First-principles data

## the reaction CH3CHO* → CH3CO* + H* on Mo(110)
rev-vdW-DF2 results
C–H distance in the transition state, breaking bond: 1.57 Å
ν‡ (magnitude of the imaginary frequency, fixed slab): 917 cm^-1
q_Bader(ads) at the TS: -1.08 e
zero-point energy correction to the forward activation energy: -0.13 eV

## reaction Ru(Me-amd)2(CO)2* → Ru(CH3NC(CH3)NCH2)(Me-amd)(CO)2* + H* on Ru(10-11), Me-amd: N,N'-dimethylacetamidinate
rev-vdW-DF2 results
C–H distance in the transition state, breaking bond: 1.51 Å
ν‡ (magnitude of the imaginary frequency, fixed slab): 948 cm^-1
q_Bader(ads) at the TS: -1.51 e
zero-point energy correction to the forward activation energy: -0.11 eV